{"formula": "ZnO", "case": "Ag-S pair (Ag_Zn–S_O), almost C_3v-symmetric defect with charge 0", "xc": "r2SCAN", "mean distance from S to 3 Zn neighbours (for the defect's S) [Å]": 2.257, "net spin moment [μB]": 1}